Simulation summary

## α-quartz SiO2, K in an interstitial position next to B incorporated on the Si sublattice, lowest-energy configuration for each charge state
DD-r²SCAN results
remark: the supercell may bias an open shell's anisotropy; not checked against measurements
gradient of formation energy against tensile biaxial strain, (001) plane, charge +1, p-type limit (EF at VBM): -147 meV/%
strain derivative of the defect formation energy for uniaxial stress along [100] (tensile strain positive), charge state +1, EF at the VBM, minimum over defect orientations: -118 meV/%
upper limit over orientations of the formation energy vs. tensile strain slope, uniaxial stress along [100], charge +1, Fermi energy at the valence band edge: 14 meV/%

## MgO, Mg vacancy next to Ga incorporated on the Mg sublattice, lowest-energy configuration for each charge state
HSEsol results
remark: the supercell may bias an open shell's anisotropy; not checked against measurements
lowest (most negative or least positive) strain derivative of the formation energy among defect orientations, (001) biaxial tension, q = 0: -17 meV/%
(dE_f/dε_∥)_max over orientations, (001) biaxial strain, tension positive, q = 0: 25 meV/%
lowest slope of formation energy vs. tensile strain among defect orientations, uniaxial stress along [110], charge 0: -8 meV/%
strain derivative of the defect formation energy for uniaxial stress along [110] (tensile strain positive), charge state 0, maximum over defect orientations: 26 meV/%